Calculated properties

compound & symmetry & system & functional & remark & result \\
\hline
TiMoSnS6 & R3 & - & PBEsol & doubtful: it includes the strain energy of another functional's geometry & formation energy per atom -0.72 eV per atom \\
HfSnSe4 & P-3m1 & +1% biaxial strain in the (0001) plane & optB88-vdW & - & ΔE vs. the undeformed cell 2.035 meV/atom; half-trace of the in-plane stress tensor (compression negative) 1.211 GPa \\
Fe4CoAl5 & P4/mmm & - & PBEsol & - & formation energy per atom -0.42 eV per atom \\
In4NAs3 & Pmm2 & - & HSE06 & - & D(E) averaged from about 0.2 eV below to about 0.2 eV above EF 0.015 states/eV per atom \\
BaSrHfS4 & Cmcm & - & HSE06 & - & formation energy per atom -2.07 eV per atom \\
HgB2C8N8 & P-3m1 & - & HSE06+D3(BJ) & - & calculated energy gap 6.31 eV \\
AlB3N4 & R3m & - & HSE06 & - & calculated energy gap 4.33 eV \\
Ag2CoSnS4 & I-4 & +1% biaxial strain in the (001) plane, other dimensions held & HSEsol & - & net magnetic moment μ 0.00 μB per atom \\